We ran r²SCAN on ZnMnS2 (P3m1) and found that its largest atomic moment is 4.11 μB, its magnetisation is 0.00 T and its lead of parallel spins over the best other order is -196 meV per magnetic atom.
When K2PtF6 (P-3m1) is calculated with r²SCAN, the bulk modulus is 33 GPa.
We ran GGA-PBE on Hg4NaSb3 (R-3m, no. 166) and found that its density is 7.73 g/cm³, its energy above competing phases is 77 meV/atom, its cohesive energy is 1.26 eV/atom and its states at Fermi level is 0.19 per eV per atom.
We ran r²SCAN on SnSc2H2 (I4/mmm, no. 139) and found that its density is 5.01 g/cm³, its energy above competing phases is 1 meV/atom, its cohesive energy is 3.92 eV/atom and its states at Fermi level is 0.17 per eV per atom.
When Lu4Pb2RbTe3 (R-3m, no. 166) is calculated with r²SCAN, the calculated band gap is 0.0 eV.
When ReUPN (P4/nmm, no. 129) is calculated with r²SCAN, the volume is 15 Å³/atom.
We ran GGA-PBE on Al8Fe9Ce2 (R-3m, no. 166) and found that its formation energy is -0.3 eV/atom.
We ran r²SCAN+U on MgB2O4 (Pc, no. 7) and found that its net magnetic moment is 0.0 μB/atom.
When MnNi6O7 (R-3, no. 148) is calculated with r²SCAN+U, the formation energy is -1.3 eV/atom.
We ran GGA-PBEsol on WTaCr2O8 (P2, no. 3) and found that its net magnetic moment is 0.0 μB/atom.
We ran r²SCAN on Tc2MoSi (P4/mmm, no. 123) and found that its formation energy is -0.3 eV/atom.
We ran DFT (HSE06) on CrAgF3 (C2/c, no. 15) (start: HSE06) and found that its band gap of the HSE06 run from which G0W0 starts is 1.16 eV.
We ran r²SCAN+rVV10 on Zn2AcGeSi (I4mm, no. 107) and found that its volume is 20 Å³/atom.
We ran GGA-PBE on VLiCs2O4 (Cmc2_1, no. 36) and found that its density is 4.06 g/cm³ and its cohesive energy is 4.88 eV/atom.
When NiRa2PoO6 (Fm-3m, no. 225) is calculated with r²SCAN+U, the largest atomic moment is 1.68 μB, the magnetisation is 0.00 T and the lead of parallel spins over the best other order is -65.4 meV per magnetic atom.
When LuHO (P4/nmm, no. 129) is calculated with r²SCAN, the volume is 10 Å³/atom.